orthorhombic TmAlO3 [No. 62] / DFT (r2SCAN) / bulk modulus B0: 221 GPa